DFT results

formula	symmetry	theory	computed band gap [eV]
Ti₄C₃	I4/mmm	rev-vdW-DF2	0.00